{"compound": "quartz (SiO2)", "space_group": "No. 154", "system": "S_O–V_O pair, charge +1, spin 1/2, about C1 symmetry, nucleus: O with 2 Si at 1.61 to 1.62 Å, 3.19 Å from the atom with the most spin", "method": "DD-PBE0 on HSE06 geometries", "remark": "this charge is never the stable one", "isotropic ¹⁷O hyperfine coupling a [MHz]": -12.9, "axial ¹⁷O hyperfine coupling b (A∥ = a + 2b) [MHz]": -1.75, "quadrupole coupling eQVzz/h of ¹⁷O [MHz]": -5.53, "net spin on the atom (in its Voronoi cell) [electrons]": 0.025}
{"compound": "monoclinic HfO2", "system": "point defect Ni_i, spin state with total moment 0 μB for defect charge +2 and 1 μB for defect charge +1", "method": "HISS", "mass-weighted displacement ΔQ between the charge states (+2/+1) [amu^½ Å]": 2.15, "largest displacement of an atom between the charge states (+2/+1) [Å]": 0.14}